PdNi$_{4}$ (C2/m) | r²SCAN | density of states within about 0.2 eV of the Fermi level: 1.293 states/eV per atom | spin polarisation near the Fermi level: -78.78 % | largest spin moment on one atom: 0.801 μB
HfTiSi$_{2}$ (010) (P2$_{1}$/m), film 3.7 angstroms in thickness | LDA | density of states within about 0.2 eV of the Fermi level: 0.748 states/eV per atom
orthorhombic platinum monosilicide (100) (Pnma), film 8.4 angstroms in thickness | GGA-PBEsol | density of states within about 0.2 eV of the Fermi level: 0.319 states/eV per atom
TiNiSi$_{4}$ (R$\bar{3}$m) | r²SCAN | density of states within about 0.2 eV of the Fermi level: 0.317 states/eV per atom
TaSnS$_{3}$Se (Pm) | rev-vdW-DF2 | density of states within about 0.2 eV of the Fermi level: 0.385 states/eV per atom
rock-salt YS (Fm-3m), (001) surface, 21.8 Å film | LDA | density of states within about 0.2 eV of the Fermi level: 0.420 states/eV per atom
cupric selenide (CuSe) (F$\bar{4}$3m), (110)-oriented surface, film 3.8 angstroms in thickness | PBE+D3 | density of states within about 0.2 eV of the Fermi level: 1.064 states/eV per atom
MgGaN (100) (P4/nmm), film 7.9 angstroms in thickness | GGA-PBEsol | density of states within about 0.2 eV of the Fermi level: 0.191 states/eV per atom
WCrSi$_{4}$ (C2/m) | LDA | density of states within about 0.2 eV of the Fermi level: 0.131 states/eV per atom
Ni$_{2}$Al$_{5}$ (C2/m) | LDA | density of states within about 0.2 eV of the Fermi level: 0.358 states/eV per atom
TiW (100) (Cmmm), film 9.4 angstroms in thickness | r2SCAN+SOC | density of states within about 0.2 eV of the Fermi level: 1.293 states/eV per atom
WAlN$_{2}$ (11$\bar{2}$0) (P3m1), film 9.0 angstroms in thickness | GGA-PBE | density of states within about 0.2 eV of the Fermi level: 0.269 states/eV per atom